DFT results

Task: estimate the r2SCAN meta-GGA result for Mn5Fe2 (space group C2/c, No. 15).
Answer: nearest neighbours (Fe–Fe) 2.45 Å and nearest neighbours (Mn–Mn) 2.51 Å